rev-vdW-DF2 predicts that benzene adsorbed on bare Ir(111) (coverage 0.98 per nm², intact) has a shortest bond from adsorbate C to surface Ir of 2.18 Å.